Computed values

Y6PtCl10 (space group P-1) was studied in r2SCAN+rVV10, where its volume per atom equals 27 Å^3/atom.